Q: What does HSE give for ordered Zn<sub>0.75</sub>Cd<sub>0.25</sub>SbP [P1] (remark: doubtful: it includes the strain energy of another functional's geometry)?
A: The alloy formation enthalpy from the C2 parent compounds CdSbP and ZnSbP is 8.670 meV per atom.